Simulation summary

Compound  System  Functional  Remark  Binding energy Eb of the carbon 1s level with respect to the vacuum level of the surface without adsorbates (calibrated to one measured line) [eV]
α-cristobalite SiO2(101) slab with a surface F density of 4.9 atoms/nm²  C atom (bonded to H, O and 2 C) of intact adsorbed AlMe2(OiPr), coverage 0.61 × 10¹⁴ cm⁻²  PBEsol ΔSCF on r²SCAN+rVV10 geometries  its lab check passed, but had no case like this  293.22